compound & space group & system & functional & remark & result \\
\hline
tetragonal Cu5InSb & P4/mmm & - & DFT-r2SCAN & - & density of states within about 0.2 eV of the Fermi energy 0.313 states/eV per atom \\
orthorhombic Cd2Ag3 & Immm & - & PET-OMat-S (machine-learned potential) & without LO-TO splitting & highest-frequency Γ mode without LO–TO splitting 132 cm^-1 \\
tetragonal Mg2ScSn & P4/mmm & at a pressure of 2 GPa & DFT (LDA) & without LO-TO splitting & highest-frequency Γ mode without LO–TO splitting 292 cm^-1 \\
cubic ordered GaSb0.75P0.25 & P-43m & - & DFT-HSE06 & - & calculated energy gap 0.6 eV \\